{"compound": "MoW3TaN5", "space_group": "P3m1", "system": "O-on-N substitution (ON) (site 1 of 5), 1/20 substitution", "method": "HSE06", "average DOS within approximately ±0.4 eV of the Fermi level [states/eV per atom]": 0.298}
{"compound": "KFr3BrCl3", "space_group": "Amm2", "method": "PET-MAD-S 1.6+D3(BJ) (machine-learned potential)", "volume per atom [Å³ per atom]": 42.1}
{"compound": "HgCu2SiSSe3", "space_group": "Cm", "system": "In-on-Hg substitution (InHg), dopant: In, 12.5%", "method": "r²SCAN", "calculated maximum gap around the Fermi energy [eV]": 0.266, "calculated energy gap between occupied and unoccupied states [eV]": 0.000}
{"compound": "LaTiNbO6", "space_group": "C2", "method": "HSEsol", "calculated maximum gap around the Fermi energy [eV]": 4.964, "calculated energy gap between occupied and unoccupied states [eV]": 4.964}
{"compound": "Ru3MoSi2", "system": "film, in (110) orientation,, film thickness ~8 Å, plane indexed on the ordered lattice", "method": "r²SCAN", "average DOS within approximately ±0.2 eV of the Fermi level [states/eV per atom]": 0.487}
{"compound": "La2NTe", "space_group": "P4/nmm", "method": "MACE-MPA-0 (machine-learned potential)", "remark": "without LO-TO splitting", "highest Γ-point phonon frequency [cm⁻¹]": 400}
{"compound": "ZnTi8Sb2", "space_group": "P-1", "system": "neutral Zn on the Ti site (ZnTi) (site 1 of 4), 33-atom simulation cell", "method": "HSE06", "average DOS within approximately ±0.4 eV of the Fermi level [states/eV per atom]": 0.675}
{"compound": "Hf2WTiO8", "space_group": "C2", "method": "GGA-PBEsol", "average DOS within approximately ±0.4 eV of the Fermi level [states/eV per atom]": 0.444, "degree of spin polarisation around E_F [%]": 49.83, "largest local spin magnetic moment μ_spin [μB]": 0.635}
{"compound": "Nb4TaSi3", "space_group": "C2/c", "system": "Ga-on-Si substitution (GaSi) (next to 8 Nb and 2 Si), 1/12 substitution", "method": "r²SCAN", "average DOS within approximately ±0.4 eV of the Fermi level [states/eV per atom]": 0.522}
{"compound": "AuAg3S2", "space_group": "Ibam", "method": "MS1", "electron effective mass [mₑ]": 0.55}
{"compound": "NiBi", "space_group": "Cmcm", "system": "Mn substituting for Ni, 1 in 12", "method": "GGA-PBEsol", "average DOS within approximately ±0.4 eV of the Fermi level [states/eV per atom]": 0.656, "degree of spin polarisation around E_F [%]": -7.59, "total spin magnetic moment of the cell [μB]": 3.803, "largest local spin magnetic moment μ_spin [μB]": 3.323}
{"compound": "Y4Ru6SiGe9", "space_group": "P1", "system": "middle pair", "method": "HSE12s", "remark": "doubtful: it includes the strain energy of another functional's geometry", "pair binding energy (negative = bound) [eV]": -0.056}
{"compound": "NiFe3", "space_group": "R-3m", "system": "(0001) slab, film thickness 5.7 Å", "method": "HISS", "net magnetic moment μ [Bohr magnetons per atom]": 2.50}
{"compound": "C3N", "space_group": "Cmmm", "system": "neutral N vacancy (VN), 32-atom simulation cell", "method": "r2SCAN+D4", "total spin magnetic moment of the cell [μB]": 3}
{"compound": "Cs2GeCl5Br", "space_group": "I4mm", "system": "(100) slab, film thickness 11.0 Å", "method": "r²SCAN", "specific surface energy [J m-2]": 0.13}
{"compound": "Ag8Cr", "space_group": "I4/mmm", "system": "(001) slab, film thickness 6.1 Å", "method": "HSE06", "net magnetic moment μ [Bohr magnetons per atom]": 0.53}
{"compound": "Ga2IrFe2RuTi2", "space_group": "P-4m2", "method": "GGA-PBEsol", "cell parameter a [Å]": 4.184, "lattice parameter c [Å]": 5.915, "crystal density [g/cm3]": 10.27, "average nearest-neighbor distance [Å]": 2.555, "Ga–neighbour distance averaged over the 8 closest atoms [Å]": 2.562}
{"compound": "Ga8N3As4Sb", "space_group": "P3m1", "method": "r²SCAN", "formation energy [eV/atom]": -0.10}
{"compound": "SnAuPd3", "space_group": "C2/c", "system": "(001) slab, film thickness 9.2 Å", "method": "r2SCAN+SOC", "electron work function [eV]": 4.92}
{"compound": "Al3Ga7", "space_group": "P-1", "method": "LDA", "average DOS within approximately ±0.4 eV of the Fermi level [states/eV per atom]": 0.395}
{"compound": "In3AuLa", "space_group": "Fmm2", "method": "PBEsol+SOC", "calculated band-gap energy [eV]": 0.00}
{"compound": "Y6GaAs2Se3", "space_group": "C2/m", "method": "MS-PBEl", "average DOS within approximately ±0.4 eV of the Fermi level [states/eV per atom]": 0.287}
{"compound": "Sb2AsS2", "space_group": "C2/m", "system": "Ga-on-Sb substitution (GaSb) (3-fold site), 1/12 substitution", "method": "r2SCAN+D3(BJ)", "substitutional energy [eV]": 0.13}
{"compound": "CaPd2PAs", "space_group": "I4mm", "method": "GGA-PBEsol", "average DOS within approximately ±0.2 eV of the Fermi level [states/eV per atom]": 0.367, "arithmetic mean of the Voigt and Reuss shear moduli [GPa]": 40.09, "Hill-averaged Young's modulus [GPa]": 107.5, "elastic constant C11 [GPa]": 173.0, "elastic constant C12 [GPa]": 57.63, "elastic constant C13 [GPa]": 94.80}